Computed values

| crystal | space group | system | method | remark | result |
|---|---|---|---|---|---|
| orthorhombic GeSi5 | Imm2, No. 44 | applied [100]–[001] shear of +1.2% | DFT-PBE | - | m_h* (harmonic average over directions) 0.208 m0; total energy per atom referenced to zero strain 0.701 meV atom⁻¹; shear stress τ 0.894 GPa |
| tetragonal Na3AsSe4 | P-42_1c, No. 114 | +2.25% (001) biaxial strain | DFT-PBEsol | - | m_h* (harmonic average over directions) 0.739 m0; total energy per atom referenced to zero strain 2.380 meV atom⁻¹; direction-averaged in-plane stress σ_ip (positive for tension) 0.898 GPa |
| trigonal CdHgBeTe3 | P3m1, No. 156 | uniaxial ε_[1-100] = +1.5%, ε_⊥ = 0 | RPBE | - | m_h* (harmonic average over directions) 0.159 m0 |
| monoclinic GeSi2O6 | C2, No. 5 | biaxially strained by +1.5% in the (010) plane, cell otherwise fixed | DFT-PBE | doubtful | m_h* (harmonic average over directions) 3.640 m0 |
| orthorhombic HfZrTi2O8 | Imm2, No. 44 | +0.8% (001) biaxial strain | DFT-PBEsol | - | m_h* (harmonic average over directions) 2.397 m0; total energy per atom referenced to zero strain 1.400 meV atom⁻¹; direction-averaged in-plane stress σ_ip (positive for tension) 2.702 GPa |
| hexagonal MgFBr | P6_3/mmc, No. 194 | under uniaxial strain of -1.2% in the [1-100] direction | optB88-vdW | - | m_h* (harmonic average over directions) 1.711 m0; total energy per atom referenced to zero strain -1.412 meV atom⁻¹; uniaxial stress σ (positive in tension) -0.008 GPa |
| monoclinic Zn2GeSiN4 | Pc, No. 7 | +0.5% (100) biaxial strain | DFT-PBE | - | m_h* (harmonic average over directions) 0.698 m0; total energy per atom referenced to zero strain 0.523 meV atom⁻¹; direction-averaged in-plane stress σ_ip (positive for tension) 1.992 GPa |
| rhombohedral Mg6ZnO7 | R-3m, No. 166 | -2.25% (10-10) biaxial strain | DFT-PBE | - | m_h* (harmonic average over directions) 1.558 m0 |